Computed values

Calculations on a B-on-Cd substitution in greenockite (CdS) (Δμ<sub>i</sub> = 0 for all elements, relative to the elemental phases) with HSE (remark: not checked against measurements) yield a formation energy with Fermi level in mid gap of 1.52 eV, a most stable charge with Fermi level in mid gap of 1 e and a formation energy with Fermi level at valence band top (charge +1) of 0.41 eV.
Calculations on an Ag-on-Hf substitution in monoclinic HfO<sub>2</sub> (total magnetic moment 0 μB for q = -1 and 1 μB for q = -2) with DD-r²SCAN (remark: such values missed their lab check) yield a vertical emission energy if radiative (electron capture at charge -1) of 2.89 eV and a vertical photoionization energy (electron release from charge -2) of 5.38 eV.
Calculations on the reaction SiH2Cl2(g) → SiHCl2* + H* (dissociative adsorption; SiHCl2 goes to the Ge atom and H to the Si atom) at the two atoms of one dimer (bare Si and bare Ge) on Si(001)-(2×1) with all other surface sites capped by H (in-plane supercell area 2.36 nm²) with ωB97M-V//r²SCAN+rVV10 (remark: r2SCAN+rVV10 missed its lab check on barriers) yield an activation barrier (from the adsorbed state) of 0.29 eV, a transition-state energy (relative to the separated reactants) of -0.15 eV, a reverse barrier of 2.21 eV and an overall barrier (largest rise from any state to a later one) of 0.29 eV.
With HISS, we obtain for a vacancy of La in hexagonal La2O3 [P-3m1] (net spin 0 μB at charge -1 and 1 μB at charge -2, in a metastable form at charge -2) (remark: a lower electronic state was found; one charge is never the lowest (negative U); the carrier changes its orbital on the way; one vibration describes it poorly; the host also self-traps holes; such barriers missed their lab check, and real ones can be far lower) a classical capture barrier from the configuration-coordinate curves (hole capture at charge -2) of 0.06 eV and a Marcus capture barrier (hole capture at charge -2) of 0.03 eV.